Calculated properties

Na2USb2S6 in C2/m by r²SCAN+rVV10 => modulus of the U atomic spin moment with SO coupling 1.76 μ_B
Rb3NpPu3S8 in R-3m, no. 166 by r²SCAN+rVV10 => modulus of the Np atomic spin moment with SO coupling 3.04 μ_B, modulus of the Pu atomic spin moment with SO coupling 4.51 μ_B, net spin magnetisation including spin-orbit coupling 17.44 μB per formula unit